Computed values

* bare Cu(111) surface, reaction MeSH → SMe* + H* (by S-H scission; MeSH = methanethiol), 0.88 nm² supercell: optB88-vdW//r2SCAN+rVV10 (remark: r2SCAN+rVV10 missed its lab check on barriers) energy barrier with respect to the adsorbed state 0.55 eV, energy of the transition state with respect to the separated reactants -0.16 eV
* an isolated pair of neutral Ti and Sn atoms, lowest electronic state found, relative to the separate atoms: scalar-relativistic Hartree-Fock (remark: not checked against measurements) interaction potential at an internuclear distance of 1.2 Å 77.59 eV, interaction potential at an internuclear distance of 1.3 Å 53.23 eV, interaction potential at an internuclear distance of 1.4 Å 36.33 eV, interaction potential at an internuclear distance of 1.5 Å 25.07 eV, interaction potential at an internuclear distance of 1.6 Å 17.53 eV, interaction potential at an internuclear distance of 1.8 Å 8.881 eV
* the gas-phase reaction TaH5 + NH3 → TaH4(NH2) + H2: transition-state theory on ωB97M(2)//ωB97M-V (remark: not checked against measurements; the reactants first form a complex; the barrier from the reactants' complex may be much higher; at the collision or kT/h limit) base-10 logarithm of the per-molecule reaction rate in s⁻¹ at 200 °C and p(co-reactant) = 100 Pa 7.0
* the gas-phase ligand exchange Ir(C2H4)2Cp + Al(CH3)3 → Ir(C2H4)2(CH3) + Al(CH3)2Cp: r2SCAN-D4//ωB97X-D3(BJ) (remark: not checked against measurements) enthalpy of reaction at 298 K 130.9 kJ/mol
* a-InGaZnO4 (low density, 5.53 g/cc), Ga atom (bonded to 4 O; 2.90 Å from the defect) at interstitial H (charge +1; as a hydroxyl; nearest metals Ga at 2.4 Å, In at 2.7 Å, Ga at 2.8 Å, Zn at 2.9 Å and Ga at 2.9 Å): HSE06 on r2SCAN geometries (remark: such values missed their lab check; a learned potential made the glass) ⁷¹Ga quadrupolar coupling constant C_Q 24.3 MHz
* β-Ga2O3 (C2/m), Be on Ga's site, tetrahedral Ga site, charge -1, no free-carrier scattering, averaged over directions: PBEsol (partly with r2SCAN force constants) + T-matrix and Boltzmann transport (remark: the same calculation in r2SCAN missed its lab check on dopants that give free carriers; the defect's scattering is probably a little low; the change in the bonds probably reaches beyond the atoms calculated) lattice thermal conductivity at 300 K for a defect concentration of 1 × 10¹⁷ cm⁻³ 17.0 W/(m K), lattice thermal conductivity κ_L (300 K, 1e18 defects/cm³) 17.0 W/(m K), lattice thermal conductivity (LTC) with 1 × 10^19 defects/cm^3 at T = 300 K 16.8 W/(m K), lattice thermal conductivity κ_L (300 K, 1e20 defects/cm³) 15.7 W/(m K), lattice thermal conductivity at 300 K for a defect concentration of 1 × 10²¹ cm⁻³ 11.3 W/(m K)
* hydrogen interstitial defect in a-In-Ga-O, In/Ga = 1/5, structure 6, 180 atoms per cell, E_F = E_C, μ = ½E(H2): HSE06 (relaxed in HSE06) (remark: a learned potential made the glass; not checked against measurements; includes a lasting rearrangement of the glass) formation energy at the energetically preferred site for a hydroxyl beside a pair of trapped electrons, net charge -1 0.02 eV
* layered hexagonal GaN co-doped with 16.7 cat% Ca and 16.7 cat% Ti, held flat, zero stress, one Ga32Ca8Ti8N48 special quasirandom structure (SQS): r2SCAN+rVV10 (remark: not checked against measurements) a-axis lattice constant 3.449 Å, lattice parameter c 4.605 Å
* dissociation step cyclo[CH(SiCl3)CHCHCHCH]_ads → Cp_ads + SiCl3_ads on a δ-Ni2Si(100) slab terminated by Ni (bulk cell axes b < a < c): optB88-vdW//rev-vdW-DF2 (remark: the same calculation in rev-vdW-DF2 missed its lab check) transition-state energy relative to the adsorbed reactant 1.24 eV, energy of the activated complex relative to the reactant in the gas phase -0.95 eV
* 180° domain wall on the (11-20) plane in wurtzite Al0.917Yb0.083N, armchair domain wall, single random-alloy snapshot (240 sites): r2SCAN+rVV10 a (single domain) 3.155 Å, cell length c (monodomain) 5.025 Å
* diffusion of the pair of substitutional As and a vacancy on Si sites along the Σ5 (210)[001] symmetric tilt grain boundary in diamond-cubic Si, charge 0: DD-PBE0 (remark: not checked against measurements) energy of segregation of the defect from the Si bulk (negative when exothermic) -1.16 eV
* three-step thermal ALD of Ru on Ru(10-15) with the pulse sequence Ru(acac)2(CO)2–O3–H2, doses: 10 Pa for 2 s then 100 Pa for 10 s then 100 Pa for 10 s, with 5 s purges, acac: acetylacetonate: a mean-field microkinetic model on RPBE//rev-vdW-DF2 (worse than guessing on published processes) (remark: this model missed its lab check; every site acts as a step edge in the model; the precursor already loosens a ligand as it lands; the model has no sink for the precursor's carbon, so any that stays limits growth; etching; that may be false, as this functional puts deposition too far uphill; the outcome rests on a by-product's vapour pressure, which is very unsure; etching may be this functional's error) net per-cycle Ru growth at 400 °C -22000 atoms/nm²
* elementary step CH3CH* + * → CH3C* + H* on Mo3Si(110) with Si termination: harmonic transition-state theory on optB88-vdW//rev-vdW-DF2 (remark: the same calculation in rev-vdW-DF2 missed its lab check on barriers) lg(k_fwd/s⁻¹) at 200 °C 9.2, lg(k_fwd/s⁻¹) at 300 °C 9.9, lg(k_fwd/s⁻¹) at 400 °C 10.4, log₁₀(k_−1/s⁻¹), reverse step, per site with θ = 1 for each reacting adsorbate, T = 300 °C 11.8
* gas-phase dissociative ionization e⁻ + Sn(vinyl) → Sn + C2H3⁺ + 2 e⁻: CCSD(T)//ωB97X-D3(BJ) (remark: not checked against measurements; an atom's spin-orbit lowering may be too small) 0 K thermochemical threshold energy 11.25 eV
* β-Si3N4 (0001) facet functionalized with NH2 at 6.0/nm² and NH at 6.0/nm², Cl atom (in Cl4Si2; bonded to Si; Cl-Si 2.17 Å) of the adsorbed product of the step N-H* + N-Si(SiCl3)Cl2* → (N)2Si(SiCl3)Cl* + HCl (earlier: Si2Cl6 binds at N-H and loses Cl as HCl; SiCl3 = trichlorosilyl), coverage 0.67 × 10¹⁴ cm⁻²: PBEsol ΔSCF on r2SCAN+rVV10 geometries (remark: its lab check passed, but had no case like this; the product may have lower forms) Cl 2p3/2 XPS peak position on a binding-energy scale zeroed at the adsorbate-free surface's vacuum level and calibrated with one measured line 202.21 eV
* pristine W(110), surface W atom (bonded to 10 W, and to O of the adsorbate; level with the adsorbate-free surface's top heavy atom; one of 2 alike) beside intact adsorbed acetone, coverage 0.88 × 10¹⁴ cm⁻²: PBEsol ΔSCF on r2SCAN+rVV10 geometries (remark: its lab check passed, but had no case like this) W 4f7/2 BE (vs. E_F, one-point calibration to experiment) 31.35 eV, binding energy offset of the tungsten 4f7/2 photoemission peak from the substrate's own peak -0.04 eV
* elementary step CH3NH2* + * → CH3NH* + H* on CoSi2(111) with Si termination: harmonic transition-state theory on optB88-vdW//rev-vdW-DF2 (remark: the same calculation in rev-vdW-DF2 missed its lab check on barriers) lg(k_fwd/s⁻¹) at 200 °C 4.8, lg(k_fwd/s⁻¹) at 300 °C 6.2, lg(k_fwd/s⁻¹) at 400 °C 7.2, log₁₀(k_−1/s⁻¹), reverse step, per site with θ = 1 for each reacting adsorbate, T = 300 °C 4.1, log10 of the probability of reaction per surface impingement from the gas at 300 °C -1.0
* Cl-covered monoclinic HfO2(-111), 9.2 Cl atoms/nm², reaction Hf* + 4 Cl* + Hacac(g) → Hf vacancy + HfCl3(acac)(g) + HCl(g) at a top Hf atom (originally bonded to 4 O and 3 Cl), 1.31 nm² surface cell: RPBE//r2SCAN+rVV10 (remark: r2SCAN+rVV10 missed its lab check on which materials etch; includes the strain of a crowded layer; may include a rearrangement of the surface) net reaction energy per atom removed -2.54 eV
* CaSi (Cmcm), interstitial Si: RPBE + transition-state theory with r2SCAN vibrations (remark: the same calculation in r2SCAN missed its lab check on diffusion in compounds; a lower path may exist) lg D of the migrating defect in the [010] direction (b axis), D in cm² s⁻¹, 300 °C -6.9
* TiO2 (anatase, (101) surface, no adsorbates), ordered monolayer of the amine C10H6F17N (R-NH2 → RNH2*, R = 1H,1H,2H,2H-perfluorodecyl), molecular coverage 3.45 nm⁻², 2 per periodic cell: BEEF-vdW on rev-vdW-DF2 geometries (remark: not checked against measurements) energy of reaction per attached molecule starting from the unfunctionalised substrate and the gas (negative if downhill) -1.83 eV
* a bilayer of MoSSe (S-Mo-Se from the bottom) on WSe2 sliding from AbA BcB to AbA CaC stacking, sites lettered from the bottom, anions in capitals, strained to a common lattice: rev-vdW-DF2 (remark: not checked against measurements; sensitive to the choice of valence shells) interlayer binding energy (in AbA BcB stacking) 23.23 meV/Å², sliding barrier (out of AbA BcB stacking) 22.06 meV per unit cell, sliding barrier per area (out of AbA BcB stacking) 2.393 meV/Å², E_barrier for sliding from AbA CaC 13.17 meV per unit cell, peak interlayer shear stress (out of AbA BcB stacking) 607 MPa
* methylated a-SiO2 (SiOCH model) with 2.8 Si-CH3 and 1.4 OH per nm², reaction [C5H9O2]* + Ru(EtCp)2 → EtCp* + [C5H9O2]Ru(EtCp) (Ru(EtCp)2 = bis(ethylcyclopentadienyl)ruthenium) at a full inhibitor layer of pivalic acid (bound by tBuCOOH + OH* → C5H9O2* + H2O; 0.7 per nm²), 1.45 nm² periodic slab, gas held at 10 Pa: transition-state theory on HSE06-D3(BJ)//r2SCAN+rVV10 (remark: not checked against measurements; a higher saddle may lie on the way; from a constrained structure, not a true saddle; one patch of a glass that a learned potential made; the slab may have a lower form; with estimated vibrations) log10(net TOF / s⁻¹) at 150 °C, without competing reactions -46.0, log10(net TOF / s⁻¹) at 250 °C, without competing reactions -37.5, log10(net TOF / s⁻¹) at 350 °C, without competing reactions -31.6
* one Au atom on freestanding single-layer h-BN with an isolated N monovacancy, saddle-point geometry for through-sheet diffusion: r2SCAN+rVV10 ΔE_def(sheet) 5.10 eV
* pristine (100) surface of TiN, reaction [C2H2N3]* + Ru(EtCp)2 → EtCp* + [C2H2N3]Ru(EtCp)* (Ru(EtCp)2 = bis(ethylcyclopentadienyl)ruthenium) at a full inhibitor layer of 1,2,4-triazole (bound by triazole → C2H2N3* + ½ H2; 5.6 per nm²), less one molecule per cell,, 1.78 nm² periodic slab, gas held at 10 Pa: transition-state theory on r2SCAN+rVV10 (remark: not checked against measurements; a lower path may exist; from a constrained structure, not a true saddle; with estimated vibrations) E_a(from adsorbed state, 250 °C) in the Arrhenius rate law 5.48 eV, log10 of the prefactor of the reaction from the adsorbed state in s⁻¹ at 250 °C 13.5, log10(k/s⁻¹) from the adsorbed state at 250 °C -39.3, base-10 logarithm of the reactive sticking coefficient, 250 °C -49.8